First-principles data

SrFe2As2 (I4/mmm, No. 139)
functional: DFT-r2SCAN
mean on site force constant (Sr): 50 N/m
mean on site force constant (Fe): 132 N/m
mean on site force constant (As): 135 N/m

GeSi2Se6 (C2/c, No. 15)
functional: r2SCAN+rVV10
mean on site force constant (Ge): 203 N/m
mean on site force constant (Si): 238 N/m
mean on site force constant (Se): 134 N/m

V2O5 (Cc, No. 9)
functional: DFT-r2SCAN
mean longitudinal polar phonon: 85 meV

OsAl2 (I4/mmm), holes
functional: HSE06 with spin–orbit coupling
Seebeck coefficient at 900 K (doping 1e+18 per cm³): 579 μV/K
Seebeck coefficient at 900 K (doping 1e+19 per cm³): 411 μV/K
Seebeck coefficient at 900 K (doping 1e+20 per cm³): 227 μV/K
Seebeck coefficient at 900 K (doping 1e+21 per cm³): 110 μV/K

defect chalcopyrite HgAl2Se4, electrons in the conduction band
functional: HSE06 with spin–orbit coupling
Seebeck coefficient at 600 K (doping 1e+18 per cm³): -380 μV/K
Seebeck coefficient at 600 K (doping 1e+19 per cm³): -193 μV/K
Seebeck coefficient at 600 K (doping 1e+20 per cm³): -67 μV/K

SrMg5Sb4 (P-3m1, No. 164)
functional: r2SCAN with spin–orbit coupling
remark: The undoped crystal's own electrons and holes change the coefficient by 10 μV/K or more up to 10¹⁸ per cm³ at 600 K and up to 10¹⁹ at 900 K, and the second set's often at heavier doping and lower temperature too. Those values hang on the gap, and on giving electrons and holes the same relaxation time. r2SCAN usually makes a gap too narrow. HSE06 gives these bands a gap of 0.71 eV
undoped conductivity over relaxation time (a, 600 K): 0.011 ×10¹⁸ per Ω m s
undoped conductivity over relaxation time (a, 900 K): 0.18 ×10¹⁸ per Ω m s
undoped conductivity over relaxation time (c, 600 K): 0.011 ×10¹⁸ per Ω m s
undoped conductivity over relaxation time (c, 900 K): 0.13 ×10¹⁸ per Ω m s

C6H14N4 (C2/c, No. 15)
functional: r2SCAN+rVV10
mean phonon frequency (C): 794 cm-1
mean phonon frequency (H): 1648 cm-1
mean phonon frequency (N): 704 cm-1

Tm(HCO2)3 (R3m, No. 160), hole carriers
functional: DFT-HSE06
Seebeck coefficient at 300 K (doping 1e+18 per cm³): 783 μV/K
Seebeck coefficient at 300 K (doping 1e+19 per cm³): 585 μV/K
Seebeck coefficient at 300 K (doping 1e+20 per cm³): 386 μV/K
Seebeck coefficient at 300 K (doping 1e+21 per cm³): 188 μV/K